Computed values

* reaction MoH2(EtCp)2(g) + 14 HCOOH(g) → Mo(s) + 28 CO(g) + 24 H2(g): RPBE//rev-vdW-DF2 (remark: this method missed its lab check, putting depositions too far uphill) reaction energy from total electronic energies 30.08 eV, reaction Gibbs energy at 200 °C with all gaseous species at partial pressures of 1 bar -0.52 eV, reaction Gibbs energy at 300 °C with all gaseous species at partial pressures of 1 bar -5.63 eV, reaction Gibbs energy at 400 °C with all gaseous species at partial pressures of 1 bar -10.78 eV
* the reaction NH2N* → NH2* + N* on Cu(111): harmonic transition-state theory on rev-vdW-DF2 (remark: this method missed its lab check on barriers) log10 k_f(200 °C) in s⁻¹ -0.5, log10 k_f(300 °C) in s⁻¹ 1.8, log10 k_f(400 °C) in s⁻¹ 3.4, common logarithm of the rate constant of the back reaction in s⁻¹ per site, at 300 °C and unit coverages 2.7
* 3C-SiC, point defect Ca_C: HSE06 highest stable charge state 4 e, minimum stable charge q_min 0.00 e
* V_O near the nitrided SiO2/polar-face 4H-SiC interface, 5.4 Å into the amorphous SiO2 film, measured from interface 2 (C-polar (000-1) surface of 4H-SiC in contact with nitrided SiO2), site with 2-fold coordination to Si: HSE06 (remark: one site in one model) net spin moment, q = +1 1 Bohr magnetons, shortest Si···Si separation across the vacancy, charge state +1 3.89 angstrom, largest atomic Hirshfeld spin population, on Si, charge state +1 0.68 Bohr magnetons
* clean Si(001)-(2×1) apart from the reaction site, reaction CH3* + H* → CH4(g) (recombinative desorption) at the two atoms of one dimer (Ge-CH3 and Ge-H), periodic surface cell, 2.36 nm²: rev-vdW-DF2//r2SCAN+rVV10 (remark: not checked against measurements; other bonds change too; the surface rearranged as it relaxed) reaction energy ΔE_r to the isolated products 0.67 eV, reaction energy to the adsorbed products, before desorption 0.49 eV, ΔE_des of the gaseous product 0.18 eV
* In-Ga-O in the amorphous phase (In:Ga at. ratio 2:1), In atom (with a share of the trapped electrons; neighbours O at 2.08, 2.13, 2.19, 2.29 and 2.42 Å; nearest metal In at 3.03 Å; 2.13 Å from the defect) at an O vacancy (charge 0; the missing O was bonded to 4 In; nearest metals In at 1.9 Å, In at 2.1 Å, In at 2.2 Å, In at 2.6 Å and In at 3.6 Å): LAK on r2SCAN geometries (remark: such values missed their lab check, which had only other elements; a learned potential made the glass; it may ionize in a larger cell) ¹¹⁵In quadrupole coupling C_Q (eQV_zz/h) -186 MHz, asymmetry parameter η of the electric field gradient tensor 0.65
* hydroxylated MgO(111) with 13.1 bridging OH groups nm⁻², reaction OH* + aniline → NHPh* + H2O (surface group's replacement), periodic surface cell, 0.91 nm²: r2SCAN+rVV10 TS distance between the H and O atoms that become bonded 1.06 angstrom, TS distance between the Mg and N atoms that become bonded 2.15 angstrom, transition-state interatomic distance of the N–H bond broken in the reaction 1.56 angstrom, length of the shortest of 3 scissile Mg–O bonds in the TS geometry 2.06 angstrom, TS bond length r(Mg–O), longest of 3 bonds broken in the reaction 2.34 angstrom, lower bound on ν‡ (imaginary mode, absolute value) 119 cm^-1
* aqueous GeH(OH)2-SiH3 + F⁻ reaction (Ge–Si cleavage, SiGe cluster model), with 3 extra explicit water molecules and 1 M etchant, via an associative route: DLPNO-CCSD(T)/CBS//B3LYP-D4 plus ωB97M-V/SMD solvation (remark: this method missed its lab check; the change with temperature is unreliable; ωB97M-V's barriers for Ge and SiGe are far above those from measured etch rates) log10 of the Eyring rate constant per bond (s⁻¹) at 80 °C and 1 M etchant -9.9